DFT results

At the r2SCAN+rVV10 level, 1T-SiTe2 in P-3m1 (no spin) shows a calculated VBM–CBM gap of 0.00 eV.
According to r2SCAN, Cu2ZnGe2 in R-3m, No. 166 has a mean atomic volume of 16.4 Å³ per atom.
At the r2SCAN level, Ca10(PO4)6S in P-3, No. 147 shows a shear modulus G of 47 GPa and an E of 119 GPa.
According to r2SCAN, the (101) surface of CuZnGaS3 in C222 has a surface energy of 0.55 J/m^2.
According to r2SCAN+U, Ni2HfO5 in Pbam, No. 55 has an energy of the lowest non-ferromagnetic order relative to the ferromagnetic state of -2 meV per magnetic atom.
According to r2SCAN+U, CuCoScF7 in C2221 has a calculated minimum vertical gap between the valence and conduction bands of 1.16 eV.
At the r2SCAN+rVV10 level, RuSF2 in P21, No. 4 shows a ρ of 4.85 g/cc, an E_hull (compound itself excluded from the hull) of 38 meV atom⁻¹, an energy of cohesion of 4.34 eV/atom and a density of states at the Fermi level of 0.07 per eV per atom.
According to r2SCAN+rVV10, zirconium oxynitrate in P-1, No. 2 has a mean atomic volume of 11.9 Å³ per atom.